## MoWN2 in P4/mmm, No. 123, pressure: 2.5 GPa
PBEsol results
near-Fermi-level density of states (DOS, window half-width ≈ 0.2 eV): 0.701 states/eV per atom

## SnGe4Pb in P3m1, No. 156
r2SCAN results
mass density: 6.136 g/cm^3
mean nearest-neighbour distance: 2.572 Å
unit-cell edge length a: 4.277 Å
c: 10.53 Å
⟨d⟩ from the Pb site to its 4 NNs: 2.685 Å

## tetragonal silicon(IV) sulfide, -3% [100] uniaxial strain
PBE results
softest optical mode frequency at q = 0 (negative if unstable): 115.8 1/cm

## BaSrZr2O6 in P4/mmm, -2% biaxial strain in the (001) plane
HSE06@PBE results
calculated bandgap: 5.10 eV